Computed values

Formula; Space group; Case; Functional; Remark; Result
ZrSi2; Cmcm; stoichiometric crystal; r2SCAN + transition-state theory with r2SCAN vibrations; "this method missed its lab check on diffusion in compounds; a lower path may exist"; "E_a(Zr, ∥ c, 300 °C) for net transport, non-tracer 4.70 eV; log10 D_Zr (cm²/s) at 100 °C, ∥ c, net transport, not tracer -62.8; log10 D_Zr (cm²/s) at 300 °C, ∥ c, net transport, not tracer -40.6; log10 D_Zr (cm²/s) at 400 °C, ∥ c, net transport, not tracer -34.5; pre-exponential factor of the net-transport (non-tracer) diffusion coefficient of Zr along the c axis 5 cm²/s; activation volume ΔV* of the net-transport diffusion coefficient of Zr along c (not the tracer coefficient) 1.47 atomic volumes"
isolated neutral Cu–Re atom pair; -; lowest electronic state found, unrestricted calculation; scalar-relativistic PBE0; unlike r2SCAN's; net number of unpaired spins at a separation of 1.2 Å 2
extra Li atom in porous organosilicate glass (SiCOH) with two methyl groups to three Si; -; mean of per-cell minimum-energy sites; HSE06 on r2SCAN geometries; "not checked against measurements; the glass is a bond-switching model"; (+1/0) thermodynamic transition level above the valence band edge 6.24 eV
hydroxylated wurtzite ZnO(0001), OH_br density = 5.6 nm⁻² (br = bridging); -; reaction O-H* + AlCl3 → O-AlCl2* + HCl (first ligand exchange), surface supercell of 1.08 nm²; ωB97M-V//r2SCAN+rVV10; "not checked against measurements; the polar slab has an unscreened field"; "net reaction energy including product desorption, from separated reactants to separated products -2.23 eV; reaction energy from separated reactants to separated products, best site found -2.30 eV; pre-desorption reaction energy, from separated reactants to adsorbed products -2.63 eV; desorption energy of the gaseous product 0.40 eV"